Calculated properties

Task: estimate the DFT-r2SCAN result for Cu on Si's site at the C core of the 90° Shockley partial in SiC in F-43m (Burgers vector 1/6⟨112⟩, line along ⟨110⟩, glide plane (111), core structure: glide set, with the double-period reconstruction, one defect per 12.3 Å of line) (remark: this method missed its lab check in Si).
Answer: Eb to the dislocation (Eb > 0 attractive), EF − E_VBM = 0.52 eV 1.62 eV and Eb to the dislocation (Eb > 0 attractive), EF − E_VBM = 1.72 eV 1.73 eV

Q: What does DFT-r2SCAN give for In-site C in the core of the 90° In-core Shockley partial in InP (indium phosphide) in F-43m, #216 (Burgers vector 1/6⟨112⟩, line along ⟨110⟩, glide plane (111), core structure: glide set, with the double-period reconstruction, one defect per 16.7 Å of line) (remark: this method missed its lab check in Si; the core shifts or is rebuilt, so it depends on the defects' spacing; includes the potential of a charged line, which depends on the cell)?
A: The binding energy to the dislocation, positive if they attract, Fermi level 64% of the way up the gap, charge +2 at the core and +1 in the bulk is 1.48 eV and the Eb to the dislocation (q = +1, Eb > 0 attractive) is 1.45 eV.

Q: What does HSE06 on r2SCAN geometries give for Ir_Si at the 60° perfect dislocation in Si (silicon) in Fd-3m, #227 (Burgers vector 1/2⟨110⟩, line along ⟨110⟩, glide plane (111), core structure: glide set, with a 5/7 ring and its core atoms paired along the line, one defect per 15.4 Å of line) (remark: the same calculation in r2SCAN missed its lab check)?
A: The Eb to the dislocation (Eb > 0 attractive), EF − E_VBM = 0.23 eV is 0.69 eV and the Eb to the dislocation (Eb > 0 attractive), EF − E_VBM = 0.73 eV is 1.35 eV.

Q: What does HSE06 on r2SCAN geometries give for Ti_Ga at the As core of the 30° Shockley partial dislocation in GaAs (gallium arsenide) in F-43m, #216 (Burgers vector 1/6⟨112⟩, line along ⟨110⟩, glide plane (111), core structure: glide set, with its core atoms paired along the line, one defect per 16.0 Å of line) (remark: the same calculation in r2SCAN missed its lab check in Si; includes the potential of a charged line, which depends on the cell)?
A: The defect–dislocation interaction energy at EF = Eg/2 above the VBM, attraction counted as positive, charge -2 at the core and 0 in bulk is 0.45 eV and the Eb to the dislocation (q = -1, Eb > 0 attractive) is 0.94 eV.

Task: estimate the dielectric-dependent r2SCAN hybrid on r2SCAN geometries result for interstitial He at the Lomer edge dislocation in C in Fd-3m (Burgers vector 1/2⟨110⟩, line along ⟨110⟩, glide plane (001), core structure: 5/7 ring, one defect per 10.1 Å of line) (remark: the same calculation in r2SCAN missed its lab check in Si; the crystal between the cell's cores is strongly sheared).
Answer: Eb to the dislocation (q = 0, Eb > 0 attractive) 3.51 eV

Task: estimate the HSE06 on r2SCAN geometries result for Ga-site Si in the core of the 30° Ga-core Shockley partial in GaSb (gallium antimonide) in F-43m, #216 (Burgers vector 1/6⟨112⟩, line along ⟨110⟩, glide plane (111), core structure: glide set, with its core atoms paired along the line, one defect per 17.3 Å of line) (remark: the same calculation in r2SCAN missed its lab check in Si; includes the potential of a charged line, which depends on the cell; an electronic state is unsure).
Answer: Eb to the dislocation (Eb > 0 attractive), EF − E_VBM = 0.1 eV 0.55 eV and Eb to the dislocation (Eb > 0 attractive), EF − E_VBM = 0.69 eV 0.55 eV

Q: What does DFT-r2SCAN give for substitutional Al on the Ge site at the Lomer dislocation core in Ge (germanium) in Fd-3m, #227 (Burgers vector 1/2⟨110⟩, line along ⟨110⟩, glide plane (001), core structure: 5/7 ring, one defect per 16.1 Å of line) (remark: this method missed its lab check in Si; the clean dislocation would itself be charged; the crystal between the cell's cores is strongly sheared)?
A: The Eb to the dislocation (q = -1, Eb > 0 attractive) is 0.59 eV.